Computed values

Crystal, Space group, Case, Theory, Remark, Result
monoclinic hafnium oxide, #14, "pair made of a substitutional Ti impurity at the Hf site and an interstitial N atom, total magnetic moment 1 μB for q = -2 and 0 μB for q = -3, metastable configuration at q = -2", r2SCAN + one-dimensional multiphonon theory with HSE06 coupling, "one charge is never the lowest (negative U); the same atoms are lower as another defect; such values missed their lab check badly, and real capture can be far faster", electron capture cross section by direct multiphonon emission at room temperature for the defect in charge state -2 7.3e-22 cm²
argutite (germanium dioxide), -, "substitutional N impurity at the O site, overall spin moment 1 μB when the defect charge is 0, 0 μB when it is -1", r2SCAN + one-dimensional multiphonon theory with HSE06 coupling, "other routes probably dominate; depends on where the coupling is taken; such values missed their lab check badly, and real capture can be far faster", electron capture cross section by direct multiphonon emission at room temperature for the defect in charge state 0 1.1e-17 cm²
wurtzite zinc oxide, #186, "substitutional vanadium impurity at the Zn site, overall spin moment 1 μB when the defect charge is +2, 2 μB when it is +1", HISS + one-dimensional multiphonon theory with HSE06 coupling, "other routes probably dominate; such values missed their lab check badly, and real capture can be far faster", electron capture cross section by direct multiphonon emission at room temperature for the defect in charge state +2 6.5e-17 cm²; hole capture cross section by direct multiphonon emission at room temperature for the defect in charge state +1 1.1e-20 cm²
monoclinic zirconia, #14, "substitutional Pt impurity at the Zr site, total magnetic moment 1 μB for q = -1 and 0 μB for q = -2, metastable configuration at q = -1", HSE06 + one-dimensional multiphonon theory, "one charge is never the lowest (negative U); the host also self-traps holes; from an extrapolated curve; other routes probably dominate; such values missed their lab check badly, and real capture can be far faster", "hole capture cross section by direct multiphonon emission at room temperature for the defect in charge state -2 1.6e-19 cm²; hole capture cross section by direct multiphonon emission at 150 K for the defect in charge state -2 5.1e-20 cm²; hole capture cross section by direct multiphonon emission at 450 K for the defect in charge state -2 5.9e-19 cm²; hole trapping coefficient at room temperature via direct multiphonon emission, trap charge state -2 prior to capture 1e-12 cm³/s; thermal activation energy of σ_p near 300 K, hole capture by the defect in charge state -2 0.07 eV"